Simulation summary

| formula | symmetry | system | functional | result | experiment |
|---|---|---|---|---|---|
| Mg$_{7}$Cd$_{3}$Zn$_{2}$As$_{8}$ | Pmm2, No. 25 | - | DFT (r2SCAN) | net magnetic moment μ 0.00 μB per atom | - |
| HfAl2P2Se2 | P-3m1 | - | DFT (r2SCAN) | G 19 GPa; Young modulus 46 GPa | - |
| Ta$_{4}$Co$_{3}$Au$_{2}$ | I4/mcm, No. 140 | - | DFT (r2SCAN) | ΔH$_{f}$ -0.06 eV per atom | - |
| strontium monoxide | P6$_{3}$/mmc, No. 194 | (10$\bar{1}$0) face | DFT (r2SCAN) | surface energy 0.80 J/m2 | - |
| MgSb$_{2}$O$_{4}$ | P4$_{2}$/mbc, No. 135 | - | DFT (r2SCAN) | bulk elastic modulus 57 GPa | - |
| VO2 | Imma | - | r2SCAN+U | ΔH$_{f}$ -2.43 eV per atom | VO2 (P21/c): formation enthalpy -2.4653 eV/atom (single crystal, 298.15 K, combustion calorimetry) |
| K5Bi4SbSe2S8 | R-3m | - | r2SCAN+rVV10 | density 4.79 g/cm3; atomisation energy per atom 3.30 eV per atom | - |
| Ca$_{3}$Dy$_{2}$O$_{6}$ | C2/m, No. 12 | - | DFT (r2SCAN) | G 66 GPa; Young modulus 164 GPa | - |
| CaZr$_{4}$O$_{9}$ | C2/m, No. 12 | - | hybrid DFT (HSE06) | computed min. direct gap 3.46 eV; computed fundamental gap including spin–orbit effects 3.46 eV | - |
| Na$_{3}$AlTe$_{3}$ | Pnma, No. 62 | - | r2SCAN+rVV10 | bulk elastic modulus 24 GPa | - |
| Sc4Ta2C5 | P-3m1 | - | DFT (r2SCAN) | density 6.90 g/cm3; formation energy ΔE$_{cp}$ relative to the most competing phases 50 meV/atom; atomisation energy per atom 7.10 eV per atom; density of states at the Fermi energy 0.24 per eV per atom | - |
| Cd15PbGe8Si8P32 | P2 | - | r2SCANh | ΔH$_{f}$ -0.21 eV per atom | - |